Calculated properties

r2SCAN+U run on BiLaO3 (C2/m, no. 12) finished: E_form = -2.61 eV per atom
r2SCANh run on Sn3InCd4Ag7EuTe12S4 (P1, no. 1) finished: E_form = -0.42 eV per atom
r2SCAN+rVV10 run on K6ZnAs2Te (R-3m) finished: volume = 38.2 Å³ per atom
r2SCAN+rVV10 run on HgPaF7 (P21/m) finished: E_form = -3.23 eV per atom
HSE06 run on LaScB2O6 (R-3, no. 148) finished: theoretical energy gap = 6.66 eV
r2SCAN+rVV10 run on PaLa2 (I4/mmm, no. 139) finished: shear modulus μ = 25 GPa, elastic modulus = 61 GPa
r²SCAN run on Mg7La4Ge6(100) surface (C2/m, no. 12), another termination finished: specific surface energy = 0.90 J m⁻²
r²SCAN run on ThGe(110) surface (I4_1md, no. 109) (remark: perhaps lowered by a distortion) finished: specific surface energy = 1.00 J m⁻²
the study of adsorption in BEEF-vdW (on RPBE's structures) run on Ti2P3(0001) surface (P6_3/mmc, no. 194), slab: large finished: BEEF-vdW ensemble standard deviation of the CO adsorption energy = 0.17 eV
r²SCAN run on ScBeCsSe3 (Cmcm, no. 63) finished: magnetic moment = 0.00 μB/atom
r²SCAN run on Os7Sc4Ge6 (Im-3m, no. 229) finished: E_form = -0.48 eV per atom
r²SCAN run on In14MnMgLiAs16(011) surface (C2, no. 5) (remark: on the MgIn3As4 side of (011), O next to In, H to As) finished: r2SCAN activation energy for H2O dissociation from the gas phase = 0.09 eV, r2SCAN activation energy for dissociation of adsorbed H2O = 1.10 eV, energy of the H2O dissociation transition state with the r2SCAN functional = 0.09 eV, E_ads(dissociated H2O, adjacent fragments, r2SCAN) = -0.28 eV
derived from HSE06, and from the study of self-trapping (r2SCAN+rVV10, with the carrier's self-interaction removed), with any spin-orbit correction run on In2KCsF6 (Cm, no. 8) finished: theoretical separation of the self-trapped hole level from the CBM (any SOC correction included in the gap) = 1.35 eV
r²SCAN run on Zr10Cu4Y5N20 (C2/m, no. 12) finished: E_form = -1.51 eV per atom
r²SCAN run on Cd2HgSiO5 (P4/nmm, no. 129) finished: shear modulus μ = 36 GPa, elastic modulus = 100 GPa
r2SCAN+rVV10 run on Sr4Li4Sb3As (Pmn2_1, no. 31) finished: magnetic moment = 0.00 μB/atom
r2SCAN+rVV10 run on Bi3Sr4 (I-43d, no. 220), face: (1 0 0) (remark: with most of the surface rearranged) finished: average surface energy γ_avg of the Wulff particle = 0.64 J m⁻², flatness of the equilibrium crystal habit = 1, elongation of the equilibrium morphology = 1, ECS sphericity = 0.98, ΔEf (5 nm particle) = -0.917 eV per atom, {100} Wulff area fraction = 8 %
GGA-PBEsol run on Zr5CN4(01-18) surface (R-3m, no. 166) finished: specific surface energy = 2.07 J m⁻²
r²SCAN run on TcTaSn16Zr6O48 (P-31m, no. 162) finished: theoretical energy gap = 0.55 eV
r2SCAN+rVV10 run on WMoSe4 (Ama2) finished: volume = 21.6 Å³ per atom
r²SCAN run on Be2GaGe2N5 (P21) finished: bulk modulus K = 206 GPa
r2SCAN+rVV10 run on PtAc2N3(110) surface (Immm, no. 71) finished: vacuum work function = 3.17 eV
r²SCAN run on TaSrO3 (I4/mcm, no. 140) finished: E_form = -3.12 eV per atom
a fit to the RPA's screening (on r2SCAN's bands) run on Zn2Ge2AsP3 (C2, no. 5) finished: inverse screening length = 1.24 Å⁻¹